Computed values

r2SCAN run on Cd6 S1 Se6 Sn2 Te1 (space group Imm2) finished: cell volume per atom = 24 A^3/atom